{"compound": "indium zinc oxide (amorphous, 2 In per 1 Zn)", "system": "O atom (neighbours In at 2.09 Å (which has 6 O), In at 2.12 Å (6 O), In at 2.12 Å (6 O)), defect-free quenched configuration #7, spectral broadening 1 eV, measured ZnO peak used as the energy calibration standard", "method": "r²SCAN with a full core hole", "remark": "such values missed their lab check; a learned potential made the glass", "onset of the O K-edge absorption (where the cross-section reaches 0.25 Mb) [eV]": 531.39, "centroid of the O K-edge absorption (over 528 to 548 eV) [eV]": 538.12, "peak energy of the O K-edge absorption (1st of 2 peaks) [eV]": 533.1, "peak energy of the O K-edge absorption (2nd of 2 peaks) [eV]": 538.6}
{"compound": "BN", "space_group": "F-43m", "system": "La migration by the vacancy mechanism, path: the lowest for long-range travel, on B's site, paired with a vacancy of B, charge -3", "method": "DFT (PBEsol)", "remark": "not checked against measurements", "migration barrier [eV]": 4.71, "migration volume (positive if pressure raises the barrier) [Å³]": 0.3, "slope of the migration barrier with tensile biaxial strain in the (001) plane (minimum over orientations) [meV/%]": -134, "slope of the migration barrier with tensile biaxial strain in the (001) plane (maximum over orientations) [meV/%]": 191, "slope of the migration barrier with tensile strain under uniaxial stress along [110] (minimum over orientations) [meV/%]": -154, "slope of the migration barrier with tensile strain under uniaxial stress along [110] (maximum over orientations) [meV/%]": 179}
{"compound": "indium zinc oxide (amorphous, 1 In per 3 Zn)", "system": "O atom (bonded to 1 In and 3 Zn; 2.59 Å from the defect) at two interstitial H from a split H2 (charge 0; as one H on metal and a hydroxyl; the metals nearest to either H are Zn at 1.6 Å, Zn at 1.7 Å, Zn at 2.5 Å, Zn at 2.5 Å and In at 2.7 Å)", "method": "DFT (r2SCAN)", "remark": "not checked against measurements; a learned potential made the glass; includes a lasting rearrangement of the glass; with the core hole its sign may differ", "initial-state O 1s binding-energy shift (relative to its element's mean in the defect-free film) [eV]": -0.13, "initial-state O 1s binding-energy shift (relative to the same atom without the defect) [eV]": -0.59}
{"compound": "hydrogen abstraction from HCOOH* by hfac* yielding HCOO* and Hhfac* on the (100) face of rhodium", "system": "Hhfac: hexafluoroacetylacetone (enol), hfac: hexafluoroacetylacetonate", "method": "r²SCAN+rVV10//rev-vdW-DF2", "remark": "the same calculation in rev-vdW-DF2 missed its lab check; a lower minimum lies just before the saddle; the top lies below the separated reactants or products", "activation barrier from the separately adsorbed reactants [eV]": -0.20}
{"compound": "bare ZrO2(-111) (monoclinic)", "system": "reaction SiH3(NiPr2) → SiH3* + NiPr2* (dissociative adsorption), A_cell = 1.33 nm²", "method": "r²SCAN+rVV10", "remark": "charges from the smooth valence density", "total Bader charge of the atoms that came from the gas (at the transition state) [e]": 0.18, "total Bader charge of the atoms that came from the gas (with the products adsorbed) [e]": 0.18}
{"compound": "Mo(CH2CHCH2)Cp(CO)2 adsorbed on Mo(321) precovered with 10.8 NH per nm²", "system": "slab cell with a surface area of 1.67 nm²", "method": "optB88-vdW//rev-vdW-DF2", "remark": "the same calculation in rev-vdW-DF2 missed its lab check on clean surfaces; an adsorbed state may be short-lived; it may split as it lands", "adsorption energy (negative if bound) [eV]": -0.86}
{"compound": "(2×2)-O_fcc/Ir(111) at θ_O = 0.25", "system": "Mo atom (in Cl3MoO; bonded to O and 3 Cl, and to O of the surface) of reacted MoOCl4 (split into Cl3MoO (on Ir and O) and Cl (on Ir)), adsorbate coverage of 0.98 per nm²", "method": "r²SCAN ΔSCF on r²SCAN+rVV10 geometries", "remark": "its lab check passed, but had no case like this; its calibration, in a metal, may not carry over; other products may be lower; less sure for a transition metal in a compound", "core-level Mo 3d5/2 binding energy (from the Fermi level, calibrated to one measured line) [eV]": 229.95}
{"compound": "HfO2", "space_group": "Pca21", "system": "Si on Hf's site next to Zr on Hf's site, charge +1, spin 1/2, about C1 symmetry, nucleus: Hf with 7 O at 2.01 to 2.48 Å, 2.48 Å from the atom with the most spin", "method": "PBEsol on HSE06 geometries", "remark": "the electron may be partly the host's own; the isotropic part lacks core polarization", "isotropic ¹⁷⁷Hf hyperfine coupling a [MHz]": -3.33, "axial ¹⁷⁷Hf hyperfine coupling b (A∥ = a + 2b) [MHz]": 0.22}
{"compound": "gaseous HfCp2(OH)2", "system": "name: bis(cyclopentadienyl)dihydroxohafnium", "method": "G0W0@ωB97X-D3(BJ)//ωB97X-D3(BJ)", "remark": "not checked against measurements", "binding energy of occupied level 1 (counted from the highest, with levels of like energy grouped) [eV]": 8.4, "binding energy of occupied level 2 (counted from the highest, with levels of like energy grouped) [eV]": 8.9, "binding energy of occupied level 3 (counted from the highest, with levels of like energy grouped) [eV]": 9.5, "binding energy of occupied level 4 (counted from the highest, with levels of like energy grouped) [eV]": 10.4, "binding energy of occupied level 5 (counted from the highest, with levels of like energy grouped) [eV]": 11.2, "binding energy of occupied level 6 (counted from the highest, with levels of like energy grouped) [eV]": 13.0}
{"compound": "O vacancy with added NH near the interface of SiO2 on Si(001) (model 2)", "system": "0.2 Å into the a-SiO2 from interface 1", "method": "DFT (r2SCAN)", "remark": "one site in one model; one charge is only metastable; the passivant doesn't stay bonded at the defect; the same calculation in HSE06 missed its lab check", "transition level above valence band of Si (0/-1) [eV]": 2.62, "transition level above valence band of Si (0/-2) [eV]": 1.77, "transition level above valence band of Si (-1/-2) [eV]": 0.91}
{"compound": "Al/Rh-terminated RhAl(110) surface covered by a layer of F atoms", "system": "F areal density 10.6 atoms nm⁻²", "method": "r²SCAN+rVV10 on rescaled rev-vdW-DF2 geometries", "remark": "the same calculation in rev-vdW-DF2 missed its lab check on pure metals; the layer reconstructs the surface, and other reconstructions may be lower; metastable, as a structure with another adatom moved lies lower", "mean adsorption energy per F atom (F taken from gaseous HF minus ½ H2, negative if exothermic) [eV]": -1.01}
{"compound": "hexagonal lanthana", "system": "Fe-for-La substitution, total magnetic moment 4 μB for q = -1 and 3 μB for q = -2", "method": "hybrid DFT (HSE06)", "remark": "it has rearranged away from the named sites; the carrier changes its orbital on the way; a real capture probably passes through an excited state; one vibration describes it poorly; from an extrapolated curve; such barriers missed their lab check, and real ones can be far lower", "classical capture barrier from the configuration-coordinate curves (electron capture at charge -1) [eV]": 0.19, "Marcus capture barrier (electron capture at charge -1) [eV]": 0.09}
{"compound": "rhombohedral LaAlO3", "space_group": "R-3c", "system": "N on O's site next to N on O's site, in its lowest form at each charge", "method": "hybrid DFT (HSE06)", "remark": "rough, as the host's stress is far from linear; the supercell may bias an open shell's anisotropy; not checked against measurements", "slope of the formation energy with tensile biaxial strain in the (001) plane (charge +2, Fermi level at the valence band top) [meV/%]": -251, "slope of the formation energy with tensile strain under uniaxial stress along [100] (charge +2, Fermi level at the valence band top, minimum over orientations) [meV/%]": -77, "slope of the formation energy with tensile strain under uniaxial stress along [100] (charge +2, Fermi level at the valence band top, maximum over orientations) [meV/%]": -15}
{"compound": "Ta", "space_group": "Im-3m", "system": "Ar trapped at a vacancy, vacancies in equilibrium, under 1 bar of Ar, if no compound forms", "method": "PBEsol on rescaled r²SCAN geometries", "remark": "not checked against measurements", "log10 of the solubility in Ar atoms per host atom (100 °C)": -101.4, "log10 of the solubility in Ar atoms per host atom (400 °C)": -58.7, "log10 of the solubility in Ar atoms per host atom (800 °C)": -38.8}
{"compound": "the first intermediate in the aqueous cleavage of the Si-N bond of Si(NH2)3-NH2 (a cluster model of silicon nitride) by OH⁻", "system": "4 further explicit waters, etchant at 1 mol/L, associative path; at this point: adduct", "method": "B3LYP-D4/C-PCM", "Si-N distance (bond to the leaving group) [Å]": 1.879, "Si-O distance (new bond) [Å]": 1.836, "angle between the new bond and the bond to the leaving group [degrees]": 176}
{"compound": "ordered AlSb0.5As0.5", "space_group": "No. 115", "system": "Li-for-Al substitution, alloy with an ordered atomic arrangement", "method": "DD-RSH-CAM", "emission width at 300 K (hole capture at charge -2) [eV]": 0.25}
{"compound": "alpha-aluminum oxide", "system": "Hf-for-Al substitution paired with a Ge-for-Al substitution, charge +1, spin 1/2, about C3 symmetry, nucleus: Al with 6 O at 1.83 to 2.05 Å, 2.92 Å from the atom with the most spin, mean of 3 alike", "method": "DD-PBE0 on HSE06 geometries", "remark": "this charge is never the stable one", "net spin on the atom (in its Voronoi cell) [electrons]": -0.001}
{"compound": "Si(NHSiH3)2(NH2)-NH2 + N(CH3)4⁺/OH⁻ reaction in water (Si–N cleavage, silicon nitride cluster model)", "system": "3 additional explicit water molecules, 1 M preassociated etchant, associative pathway", "method": "ωB97M-V/SMD//B3LYP-D4", "remark": "this method missed its lab check", "Gibbs energy of the reactant complex relative to the separated reactants (25 °C) [kJ/mol]": 21.6, "Gibbs energy of the first transition state relative to the separated reactants (Si-O forms, 25 °C) [kJ/mol]": 50.1, "Gibbs energy of the first intermediate relative to the separated reactants (adduct, 25 °C) [kJ/mol]": 25.7, "Gibbs energy of the second intermediate relative to the separated reactants (adduct, 25 °C) [kJ/mol]": 11.6, "Gibbs energy of the third transition state relative to the separated reactants (Si-N breaks, 25 °C) [kJ/mol]": 13.8, "Gibbs energy of the product complex relative to the separated reactants (25 °C) [kJ/mol]": -52.0}
{"compound": "clean AlN(000-1)-(2×2) with Al adatoms", "system": "reaction GeH4(g) → GeH3* + H* (dissociative adsorption; GeH3 goes to the Al adatom and H to the N rest atom) at an adatom and the nearest rest atom (bare Al and bare N), in-plane supercell area 1.00 nm²", "method": "RPBE//r²SCAN+rVV10", "remark": "not checked against measurements; other bonds change too; the product isn't quite the equation's", "reaction energy (from the separated reactants to the product) [eV]": -1.72}
{"compound": "gaseous Zn(NCO)2", "system": "name: bis(isocyanato)zinc", "method": "G0W0@ωB97X-D3(BJ)//ωB97X-D3(BJ)", "remark": "not checked against measurements", "binding energy of occupied level 8 (counted from the highest, with levels of like energy grouped) [eV]": 17.4, "binding energy of occupied level 9 (counted from the highest, with levels of like energy grouped) [eV]": 17.7, "binding energy of occupied level 10 (counted from the highest, with levels of like energy grouped) [eV]": 19.0, "binding energy of occupied level 11 (counted from the highest, with levels of like energy grouped) [eV]": 20.5, "binding energy of occupied level 12 (counted from the highest, with levels of like energy grouped) [eV]": 28.8, "binding energy of occupied level 13 (counted from the highest, with levels of like energy grouped) [eV]": 33.7}
{"compound": "CuAu-type In0.5Ga0.5As", "system": "H in an interstitial position paired with the As vacancy, In and Ga in alternate (001) planes (the real alloy is mostly random), charge +2, C2v symmetry, local vibrational mode: the highest of 3, an asymmetric In-H-In stretch", "method": "DFT (r2SCAN)", "remark": "the structure may be metastable in r2SCAN; rough, as the stretch pulls hard on its neighbours", "harmonic wavenumber [cm-1]": 947, "harmonic wavenumber (64-site cell, one k-point) [cm-1]": 936, "harmonic wavenumber (D in place of the defect's H) [cm-1]": 671}
{"compound": "amorphous InGaZnO4 with 6.9 OH per nm²", "system": "band of the umbrella of SiH3 bonded to O (mixed with the antisymmetric deformation of SiH3 bonded to O; one mode per cell) at the reacting site before the step O-H* + O-SiH3* → (O)2SiH2* + H2 (earlier: SiH3(NiPr2) binds at O-H and loses NiPr2 as HNiPr2), 1.2 nm² cell", "method": "r²SCAN+rVV10", "remark": "such values missed their lab check in r2SCAN+rVV10; one small patch, and a learned potential made the glass", "harmonic wavenumber [cm-1]": 978}
{"compound": "Cl loss from adsorbed AlCl3 to give AlCl2* and Cl* on Al/Ir-terminated IrAl(110) with 3.9 atoms/nm² of predeposited Al", "system": "slab cell with a surface area of 1.02 nm²", "method": "r²SCAN+rVV10//rev-vdW-DF2", "remark": "the same calculation in rev-vdW-DF2 missed its lab check on clean surfaces' barriers", "energy of the transition state relative to the gas-phase reactant [eV]": -1.59}
{"compound": "Mg_6 cluster on the clean InP(110) surface", "system": "most favorable adsorption geometry found, cluster unreacted with the surface", "method": "HSE06+D3(BJ)//r²SCAN+rVV10", "remark": "the same calculation in r2SCAN+rVV10 missed its lab check; a larger cell may hold a lower, longer shape; the flat form isn't level", "binding energy per atom against free atoms (positive if bound) [eV]": 1.79}
{"compound": "ZnSnO3 in non-crystalline form", "system": "reaction Sn-O + H2 → Sn-H + H-O of one molecule with one Sn-O bond, for cleavage of one 1.96 Å bond chosen for its low final-state energy, with attack on Sn bound to 5 O and the leaving O bridging 1 Sn and 2 Zn at 110° and 112° to the cleaved bond", "method": "PBE0-D3(BJ) on r²SCAN+rVV10 geometries", "remark": "not checked against measurements; a learned potential made the glass; the search is unsure in glasses with a metal", "energy of the molecule beside the bond before it reacts (relative to the free gas and the empty glass) [eV]": 0.57}
{"compound": "Mn(C5H7O2)(H2O)4²⁺ (aq)", "system": "octahedral, quintet, ligand bound by 2 carbonyl O; ligand, in any protonation state: acetylacetonate", "method": "B3LYP-D4/C-PCM with no outer waters", "O-H bond length of the most positive H [Å]": 0.974, "zero-point energy [kJ/mol]": 552.7, "coordination number of Mn": 6}
{"compound": "Al-N bond breaking by H2O, with assistance from NH3, in the water-solvated Al(OH)2(H2O)-NHAl(OH)2(H2O) cluster model of AlN", "system": "extra explicit H2O: 3, etchant: 1 mol/L, reaction type: hydrolysis", "method": "ωB97M-V/SMD//B3LYP-D4", "remark": "this method missed its lab check; the change with temperature is unreliable; the metal has fewer neighbors than in many solids, so may react far more easily than its film; the metal may hold too few waters; ωB97M-V's barriers on metals are below measured ones; forms with a further bridge, which can be much lower, were left out", "Gibbs energy barrier at 80 °C (largest rise from the reactants or any minimum reached first) [kJ/mol]": 47.8, "log10 of the Eyring rate per bond in s⁻¹ (80 °C, 1 mol/L of etchant)": 5.8}
{"compound": "substrate-free ZrO2 film 6 cation layers thick, cut parallel to the (101) plane of the tetragonal P42/nmc crystal", "system": "Miller-indexed on a 3.6 × 3.6 × 5.2 Å cell, no adsorbates, 1 Ta and 1 N on Zr and O sites respectively per 45 Å² cell in the outermost cation layer", "method": "r²SCAN+rVV10", "remark": "not checked against measurements", "mean change on doping in the bond vectors of cation layer 1 (counted from the face near the dopants) [Å]": 0.23, "mean change on doping in the bond vectors of cation layer 2 (counted from the face near the dopants) [Å]": 0.13, "mean change on doping in the bond vectors of cation layer 3 (counted from the face near the dopants) [Å]": 0.03, "mean change on doping in the bond vectors of cation layer 4 (counted from the face near the dopants) [Å]": 0.01, "mean change on doping in the bond vectors of cation layer 5 (counted from the face near the dopants) [Å]": 0.01, "mean change on doping in the bond vectors of cation layer 6 (counted from the face near the dopants) [Å]": 0.02}
{"compound": "CH3C(O)CHCHCHCH* → CH2C(O)CHCHCHCH* + H* on Pt(111)", "method": "harmonic transition-state theory on optB88-vdW//rev-vdW-DF2", "remark": "the same calculation in rev-vdW-DF2 missed its lab check on barriers", "log10 of the forward rate constant in s⁻¹ (200 °C)": 3.2, "log10 of the forward rate constant in s⁻¹ (300 °C)": 4.7, "log10 of the forward rate constant in s⁻¹ (400 °C)": 5.8, "log10 of the backward rate constant in s⁻¹ (300 °C, per site at unit coverages)": 4.8}
{"compound": "4H-silicon carbide", "system": "Sc-for-C substitution, 4H host, Sc at a hexagonal C site (off-site relaxed, interstitial + vacancy-like), charge +3, 2 unpaired electrons", "method": "DFT (PBEsol)", "remark": "from a small supercell, whose images affect the defect strongly", "distance from Sc to Si (the 2nd to 3rd nearest Si among the neighbors of Sc and of its starting site) [Å]": 2.43, "stretching force constant between Sc and Si (the 2nd to 3rd nearest Si among the neighbors of Sc and of its starting site) [eV/Å²]": 10.3, "distance from Sc to Si (the 4th to 5th nearest Si among the neighbors of Sc and of its starting site) [Å]": 2.46, "stretching force constant between Sc and Si (the 4th to 5th nearest Si among the neighbors of Sc and of its starting site) [eV/Å²]": 8.5, "distance from Sc to Si (the 6th nearest Si among the neighbors of Sc and of its starting site) [Å]": 3.30, "stretching force constant between Sc and Si (the 6th nearest Si among the neighbors of Sc and of its starting site) [eV/Å²]": -0.4}
{"compound": "short-circuited metal-ferroelectric-metal capacitor with (001)-oriented Pca21 Hf0.5Zr0.5O2 and RuAl(110) electrodes", "system": "8 cation planes thick, ordered alloy, CsCl-type RuAl strained to fit the film, abrupt single-domain model, polarization counted from cubic fluorite, with 1/2 F added for each outermost cation at its top interface", "method": "r²SCAN+rVV10", "remark": "not checked against measurements", "difference between the polarities in the two interfaces' mean electron barrier (polarized up minus down) [eV]": 0.31, "energy difference between the polarities (polarized up minus down) [J/m²]": -0.35, "voltage on the top electrode that makes both polarities equally stable (to first order) [V]": 0.30}
{"compound": "cubic diamond (carbon)", "system": "H in an interstitial position paired with substitutional Ge, overall spin moment 1 μB when the defect charge is 0, 0 μB when it is -1, metastable arrangement when it is 0", "method": "r²SCAN + one-dimensional multiphonon theory with HSE06 coupling", "remark": "the pair isn't bound at some charges; other routes probably dominate; such values missed their lab check badly, and real capture can be far faster", "direct multiphonon capture cross-section at 300 K (electron capture at charge 0) [cm²]": 4.2e-21}